[r²SCAN+SOC] PdCu4 (space group I4/m), +1.5% uniaxial strain along [001]: density of states N(E) averaged over approximately E_F ± 0.2 eV = 0.309 states/eV per atom, strain-induced change in total energy = 0.677 meV atom⁻¹, uniaxial tensile stress (negative in compression) = 1.206 GPa
[optB88-vdW] Mg2Pd2Al (space group Immm): density of states N(E) averaged over approximately E_F ± 0.2 eV = 0.377 states/eV per atom
[optPBE-vdW] AgLuMg₂ (space group F-43m), with the lattice vectors of Mg₂LaAg: density of states N(E) averaged over approximately E_F ± 0.2 eV = 0.739 states/eV per atom, Fermi-surface average of v_F = 5.338 10⁵ m/s
[r²SCAN-L] NbO₄Ti (space group I-4m2), +2% [001] uniaxial strain: density of states N(E) averaged over approximately E_F ± 0.2 eV = 0.531 states/eV per atom, degree of spin polarisation around E_F = 78.00 %, largest on-site spin moment = 0.483 μ_B, strain-induced change in total energy = 1.398 meV atom⁻¹, uniaxial tensile stress (negative in compression) = 1.954 GPa
[r2SCAN] Hf₂N₃V (space group Immm): density of states N(E) averaged over approximately E_F ± 0.2 eV = 0.184 states/eV per atom, degree of spin polarisation around E_F = -19.62 %, largest on-site spin moment = 1.984 μ_B
[r2SCAN] GeLaNi (space group P-6m2): density of states N(E) averaged over approximately E_F ± 0.2 eV = 0.859 states/eV per atom, Fermi-surface average of v_F = 3.173 10⁵ m/s, Drude plasma energy ħω_p averaged over directions = 3.949 eV, ab-plane unscreened plasma frequency = 4.606 eV, ω_p ∥ c = 2.086 eV, directionally averaged resistivity–mean free path product = 13.84 10⁻¹⁶ Ω m²
[LDA] AlNiP (space group P-6m2), on the lattice of MgNiP: density of states N(E) averaged over approximately E_F ± 0.2 eV = 0.424 states/eV per atom, Fermi-surface average of v_F = 7.375 10⁵ m/s, largest on-site spin moment = 0.000 μ_B
[LDA] GeIrPd (space group P4/nmm): density of states N(E) averaged over approximately E_F ± 0.2 eV = 0.693 states/eV per atom
[AM05] CN₄V₂W₃ (space group P3m1): density of states N(E) averaged over approximately E_F ± 0.2 eV = 0.400 states/eV per atom
[r²SCAN+D3(BJ)] ZrTiAs2O (space group C2/m): density of states N(E) averaged over approximately E_F ± 0.2 eV = 0.190 states/eV per atom
[LAK] CHf₄N₃ (space group P4/mmm): density of states N(E) averaged over approximately E_F ± 0.2 eV = 0.257 states/eV per atom
[HSE06] BiNY₂ (space group P4/nmm): density of states N(E) averaged over approximately E_F ± 0.2 eV = 0.039 states/eV per atom
[r2SCAN] CuInNi₂ (space group Fm-3m): density of states N(E) averaged over approximately E_F ± 0.2 eV = 0.586 states/eV per atom, Fermi-surface average of v_F = 5.114 10⁵ m/s, Drude plasma energy ħω_p averaged over directions = 6.161 eV, directionally averaged resistivity–mean free path product = 7.600 10⁻¹⁶ Ω m², relative energy E_rel (reference: I4/mmm structure) = 21.00 meV atom⁻¹
[HISS] VW2 (space group I4/mmm): density of states N(E) averaged over approximately E_F ± 0.2 eV = 0.415 states/eV per atom, Fermi-surface average of v_F = 7.220 10⁵ m/s
[r2SCAN] Os₂Se₅ (space group C2/m) (remark: doubtful): density of states N(E) averaged over approximately E_F ± 0.2 eV = 0.379 states/eV per atom
[r²SCAN+D3(BJ)-ATM+SOC] Ag₂Ga₂Zn (space group P-3m1): density of states N(E) averaged over approximately E_F ± 0.2 eV = 0.196 states/eV per atom
[LDA] GaPtZr (space group P6₃/mmc), +0.75% [11-20] uniaxial strain: density of states N(E) averaged over approximately E_F ± 0.2 eV = 0.506 states/eV per atom, strain-induced change in total energy = 0.695 meV atom⁻¹, uniaxial tensile stress (negative in compression) = 1.596 GPa
[r2SCAN] PdTi₄Zn (space group Cmmm) (remark: doubtful: the average over energy may be far from the value at the Fermi level itself, and can even change the other way): density of states N(E) averaged over approximately E_F ± 0.2 eV = 0.540 states/eV per atom
[PBEsol] Al₂Ni₄ScZr (space group P-6m2): density of states N(E) averaged over approximately E_F ± 0.2 eV = 0.750 states/eV per atom, Hill shear modulus = 55.09 GPa, polycrystalline Young's modulus (Hill) = 146.8 GPa, c11 = 229.0 GPa, c12 = 117.9 GPa, c13 = 103.1 GPa
[r²SCAN+SOC] S₅TeZr₃ (space group P3m1), +3% [11-20] uniaxial strain: density of states N(E) averaged over approximately E_F ± 0.2 eV = 0.184 states/eV per atom
[MS2] AlB2-type niobium diboride (space group P6/mmm), (10-10) biaxial strain, ε_∥ = +1.6%, ε_⊥ = 0: density of states N(E) averaged over approximately E_F ± 0.2 eV = 0.363 states/eV per atom, Fermi-surface average of v_F = 8.103 10⁵ m/s, strain-induced change in total energy = 10.07 meV atom⁻¹, mean in-plane normal stress in the tension-positive convention = 10.76 GPa
[rev-vdW-DF2] CsCl-type ruthenium aluminide, -4.5% [111] uniaxial strain: density of states N(E) averaged over approximately E_F ± 0.2 eV = 0.764 states/eV per atom, Fermi-surface average of v_F = 5.677 10⁵ m/s, strain-induced change in total energy = 31.74 meV atom⁻¹, uniaxial tensile stress (negative in compression) = -17.77 GPa
[PBEsol] CuPdS₂ (space group Pmna), with the lattice vectors of PtCuS₂: density of states N(E) averaged over approximately E_F ± 0.2 eV = 0.278 states/eV per atom
[AM05] Ti3Zn2Ga (space group P4/mmm), +1.5% biaxial strain in the (001) plane: density of states N(E) averaged over approximately E_F ± 0.2 eV = 0.958 states/eV per atom, strain-induced change in total energy = 2.637 meV atom⁻¹, mean in-plane normal stress in the tension-positive convention = 1.672 GPa